First-principles data

According to GGA-PBEsol, MgHg2Te3 [Imm2] has a lowest optical phonon at the zone centre (negative if imaginary) of 23.63 cm⁻¹.
At the r²SCAN level, TaMnNi₅Rh intermetallic [No. 47] shows a density of states within about 0.2 eV of the Fermi level of 0.656 states/eV per atom, a spin polarisation near the Fermi level of -37.42 % and a largest spin moment on one atom of 3.817 μB.
According to BEEF-vdW, SnZnSe2 [P3m1] has a hole mass (harmonic mean over directions) of 0.762 m_e.
According to PET-MAD-S 1.6 (machine-learned potential), TlInF6 [R-3] has an elastic constant C44 of 30.94 GPa, a Poisson's ratio (Hill average) of 0.237, a longitudinal speed of sound in a polycrystal of 2.925 km/s, a transverse speed of sound in a polycrystal of 1.718 km/s and an elastic Debye temperature of 230.1 K.